## PtAg, (10-11) surface slab, thickness ≈ 9 Å, indexed as {20-21} in the underlying hexagonal cell
BEEF-vdW results
D(E) averaged from about 0.2 eV below to about 0.2 eV above E_F: 0.824 states/eV per atom